DFT results

When the (001) surface plane of rutile WO<sub>2</sub> [P4<sub>2</sub>/mnm] (6.8 Å slab) is calculated with LDA+SOC (remark: doubtful: it includes the strain energy of another functional's geometry), the surface energy is 2.08 J/m2. We ran PBE on the (11-20) surface plane of ScAlN<sub>2</sub> [R-3m] (4.6 Å slab) and found that its surface energy is 2.83 J/m2. We ran MACE-MPA-0 (machine-learned potential) on the (11-20) surface plane of InGaNSb [P3m1] (3.9 Å slab) and found that its surface energy is 0.25 J/m2. When the (010) surface plane of InGa<sub>3</sub>P<sub>2</sub>As<sub>2</sub> [Cm] (4.0 Å slab) is calculated with PBEsol, the surface energy is 0.58 J/m2. When the (010) surface of Pd2GeSi [Pmc21] (18.8 Å film) is calculated with optB86b-vdW (remark: doubtful: it includes the strain energy of another functional's geometry), the surface energy is 1.77 J/m2. When the (110) surface plane of Ti<sub>2</sub>AgIn [P4mm] (7.0 Å slab) is calculated with optB88-vdW (remark: doubtful: it includes the strain energy of another functional's geometry), the surface energy is 1.32 J/m2. We ran SevenNet-0 (machine-learned potential) on the (100) surface of Ta2NbAl9 [C2/m] (12.7 Å film) and found that its surface energy is 1.68 J/m2. We ran PBEsol on the (10-10) surface plane of MgAl [R-3m] (4.4 Å slab) and found that its surface energy is 0.89 J/m2. We ran LDA on the (11-20) surface plane of Pb<sub>3</sub>C<sub>2</sub>Ge [P3m1] (8.0 Å slab) (remark: doubtful: it includes the strain energy of another functional's geometry) and found that its surface energy is 0.73 J/m2. We ran PBEsol on the (010) surface plane of Zn<sub>3</sub>S<sub>2</sub>Se [Imm2] (17.3 Å slab) and found that its surface energy is 0.54 J/m2. When the (10-10) surface plane of hexagonal close-packed Pb (9.0 Å slab) is calculated with PBEsol, the surface energy is 0.41 J/m2. Experimentally, Pb (fcc, Fm-3m) has a mean surface energy of 0.56 J/m². When the (100) surface plane of SnGeO<sub>4</sub> [P-42<sub>1</sub>m] (9.2 Å slab) is calculated with PBE+D3(BJ), the surface energy is 1.22 J/m2.